## rubidium sodium gadolinium hydride (Rb2NaGdH6) (Fm-3m, No. 225)
r2SCAN meta-GGA results
remark: the magnetic order is undecided
total magnetic moment per atom: 0.00 μ_B/atom

## Ta-Ni compound TaNi3 (Pmmn, No. 59)
r2SCAN meta-GGA results
total magnetic moment per atom: 0.00 μ_B/atom

## lanthanum tantalum oxide (LaTa3O9) (P63/m, No. 176)
r2SCAN meta-GGA results
total magnetic moment per atom: 0.00 μ_B/atom

## Sc-Ir-Sn compound Sc4Ir3Sn (P4/mmm, No. 123)
DFT (PBEsol) results
total magnetic moment per atom: 0.00 μ_B/atom

## Al2BeGeAs4 (I-42m, No. 121)
r2SCAN meta-GGA results
total magnetic moment per atom: 0.00 μ_B/atom

## MgCr2O4 (Fd-3m)
r2SCAN meta-GGA results
total magnetic moment per atom: 0.00 μ_B/atom

## TaMoS4 (Pmma)
r2SCAN meta-GGA results
total magnetic moment per atom: 0.00 μ_B/atom

## GeAs2Te5 (Pnma, No. 62)
r²SCAN+rVV10 results
total magnetic moment per atom: 0.00 μ_B/atom